First-principles data

[r2SCAN] Rh3B (Cmcm): shear modulus = 84.3 GPa, Young's modulus = 227 GPa, Poisson ratio = 0.35, density = 11.1 g/cm³, hydrostatic bulk modulus = 249 GPa, universal anisotropy index = 0.14
[r2SCAN] Nb4KO6 (P4/mmm): shear modulus = 107 GPa, Young's modulus = 272 GPa, Poisson ratio = 0.27, density = 5.93 g/cm³, hydrostatic bulk modulus = 194 GPa, universal anisotropy index = 0.73
[r2SCAN] Al2Co2La2C (C2/m): shear modulus = 35.4 GPa, Young's modulus = 90.4 GPa, Poisson ratio = 0.28, density = 5.75 g/cm³, hydrostatic bulk modulus = 64.0 GPa, universal anisotropy index = 1.1
[r2SCAN+rVV10] TiSe2O6 (R3): shear modulus = 22.6 GPa, Young's modulus = 55.6 GPa, Poisson ratio = 0.23, density = 3.97 g/cm³, hydrostatic bulk modulus = 27.3 GPa, universal anisotropy index = 2.1
[r2SCAN] AgY5Se4 (C2/m): shear modulus = 39.3 GPa, Young's modulus = 100 GPa, Poisson ratio = 0.27, density = 5.88 g/cm³, hydrostatic bulk modulus = 73.7 GPa, universal anisotropy index = 1.4
[r2SCAN] Bi2FeZr3Hf3 (P-62m): shear modulus = 60.6 GPa, Young's modulus = 154 GPa, Poisson ratio = 0.27, density = 10.8 g/cm³, hydrostatic bulk modulus = 110 GPa, universal anisotropy index = 0.32
[r2SCAN] CuRhZr4 (Cmmm): shear modulus = 51.1 GPa, Young's modulus = 136 GPa, Poisson ratio = 0.33, density = 7.62 g/cm³, hydrostatic bulk modulus = 129 GPa, universal anisotropy index = 0.33
[r2SCAN] Al2ScCON (R-3m): shear modulus = 135 GPa, Young's modulus = 327 GPa, Poisson ratio = 0.22, density = 3.51 g/cm³, hydrostatic bulk modulus = 191 GPa, universal anisotropy index = 0.08
[r2SCAN] Zn2GaAl (C2/m): shear modulus = 20.2 GPa, Young's modulus = 56.1 GPa, Poisson ratio = 0.39, density = 6.10 g/cm³, hydrostatic bulk modulus = 81.6 GPa, universal anisotropy index = 6.8
[r2SCAN] Zn6ZrSc5 (Cmmm): shear modulus = 46.2 GPa, Young's modulus = 118 GPa, Poisson ratio = 0.27, density = 5.31 g/cm³, hydrostatic bulk modulus = 86.4 GPa, universal anisotropy index = 2.0
[r2SCAN] In2Ni9Eu (P4/mbm): shear modulus = 69.4 GPa, Young's modulus = 179 GPa, Poisson ratio = 0.29, density = 9.24 g/cm³, hydrostatic bulk modulus = 144 GPa, universal anisotropy index = 0.09
[r2SCAN+U] Fe2CsP5O16 (Pc): shear modulus = 34.7 GPa, Young's modulus = 84.9 GPa, Poisson ratio = 0.22, density = 3.20 g/cm³, hydrostatic bulk modulus = 49.7 GPa, universal anisotropy index = 0.27
[r2SCAN] Nb2TiSb (Ama2): shear modulus = 49.6 GPa, Young's modulus = 135 GPa, Poisson ratio = 0.36, density = 8.13 g/cm³, hydrostatic bulk modulus = 161 GPa, universal anisotropy index = 0.54
[r2SCAN] RhMoNb2 (P4/mmm): shear modulus = 74.2 GPa, Young's modulus = 201 GPa, Poisson ratio = 0.35, density = 9.78 g/cm³, hydrostatic bulk modulus = 227 GPa, universal anisotropy index = 0.13
[r2SCAN+rVV10] C10H28Cl4P4Si (P-1): shear modulus = 4.6 GPa, Young's modulus = 12.1 GPa, Poisson ratio = 0.32, density = 1.46 g/cm³, hydrostatic bulk modulus = 10.7 GPa, universal anisotropy index = 2.3
[r2SCAN] GaNiCo2Sc4 (R-3m): shear modulus = 63.8 GPa, Young's modulus = 157 GPa, Poisson ratio = 0.23, density = 5.35 g/cm³, hydrostatic bulk modulus = 98.2 GPa, universal anisotropy index = 0.18
[r2SCAN+rVV10] NaCl-type BiTb: shear modulus = 38.1 GPa, Young's modulus = 94.9 GPa, Poisson ratio = 0.24, density = 9.81 g/cm³, hydrostatic bulk modulus = 61.7 GPa, universal anisotropy index = 1.3
[r2SCAN] AlRuNiCr (F-43m): shear modulus = 99.5 GPa, Young's modulus = 257 GPa, Poisson ratio = 0.29, density = 7.87 g/cm³, hydrostatic bulk modulus = 206 GPa, universal anisotropy index = 1.1
[r2SCAN] AgCu7 (C2/m): shear modulus = 51.6 GPa, Young's modulus = 139 GPa, Poisson ratio = 0.35, density = 9.39 g/cm³, hydrostatic bulk modulus = 152 GPa, universal anisotropy index = 1.7
[r2SCAN+rVV10] YbRbS2 (R-3m): shear modulus = 27.9 GPa, Young's modulus = 69.8 GPa, Poisson ratio = 0.25, density = 5.09 g/cm³, hydrostatic bulk modulus = 46.8 GPa, universal anisotropy index = 0.69
[r2SCAN+rVV10] VAg3Se2S2 (Cmm2): shear modulus = 8.5 GPa, Young's modulus = 22.9 GPa, Poisson ratio = 0.35, density = 4.60 g/cm³, hydrostatic bulk modulus = 25.2 GPa, universal anisotropy index = 2.3
[r2SCAN+U] FeInO3 (R-3): shear modulus = 77.6 GPa, Young's modulus = 205 GPa, Poisson ratio = 0.32, density = 6.33 g/cm³, hydrostatic bulk modulus = 193 GPa, universal anisotropy index = 0.20
[r2SCAN] Al2V5 (C2/m): shear modulus = 76.3 GPa, Young's modulus = 192 GPa, Poisson ratio = 0.26, density = 5.18 g/cm³, hydrostatic bulk modulus = 132 GPa, universal anisotropy index = 0.84
[r2SCAN] Pb3Au (I-42m): shear modulus = 11.9 GPa, Young's modulus = 33.3 GPa, Poisson ratio = 0.40, density = 12.4 g/cm³, hydrostatic bulk modulus = 53.7 GPa, universal anisotropy index = 0.45 [experiment: density 12.8 g/cm³ (tetragonal)]
[r2SCAN] RbSO2F (P21/m): shear modulus = 9.1 GPa, Young's modulus = 23.3 GPa, Poisson ratio = 0.28, density = 2.92 g/cm³, hydrostatic bulk modulus = 17.1 GPa, universal anisotropy index = 1.1
[r2SCAN] Pt9CrNb2 (P4/mmm): shear modulus = 104 GPa, Young's modulus = 275 GPa, Poisson ratio = 0.32, density = 17.8 g/cm³, hydrostatic bulk modulus = 249 GPa, universal anisotropy index = 0.40
[r2SCAN] GaV6Si (Amm2): shear modulus = 92.1 GPa, Young's modulus = 235 GPa, Poisson ratio = 0.27, density = 6.33 g/cm³, hydrostatic bulk modulus = 173 GPa, universal anisotropy index = 0.32
[r2SCAN+rVV10] GaNa3Se3 (P21/c): shear modulus = 10.2 GPa, Young's modulus = 27.0 GPa, Poisson ratio = 0.32, density = 3.59 g/cm³, hydrostatic bulk modulus = 24.9 GPa, universal anisotropy index = 0.80
[r2SCAN+U+rVV10] Ti3TeCl7 (P3m1): shear modulus = 9.5 GPa, Young's modulus = 23.7 GPa, Poisson ratio = 0.25, density = 3.05 g/cm³, hydrostatic bulk modulus = 13.4 GPa, universal anisotropy index = 5.8
[r2SCAN+U] CoBi12O20 (I23): shear modulus = 31.4 GPa, Young's modulus = 80.5 GPa, Poisson ratio = 0.28, density = 9.06 g/cm³, hydrostatic bulk modulus = 61.6 GPa, universal anisotropy index = 0.67
[r2SCAN] MgRhSn4 (I4/mcm): shear modulus = 24.1 GPa, Young's modulus = 64.9 GPa, Poisson ratio = 0.34, density = 7.46 g/cm³, hydrostatic bulk modulus = 69.5 GPa, universal anisotropy index = 2.6
[r2SCAN] Cu3RhCa2 (R-3m): shear modulus = 37.1 GPa, Young's modulus = 97.8 GPa, Poisson ratio = 0.32, density = 6.15 g/cm³, hydrostatic bulk modulus = 89.6 GPa, universal anisotropy index = 0.37